## orthorhombic Pr3Ru2Ge2 (Pbcm)
r2SCAN results
cell volume per atom: 22.6 Å³ per atom

## orthorhombic Sr2RhPtAl4 (Amm2)
r2SCAN results
cell volume per atom: 22.3 Å³ per atom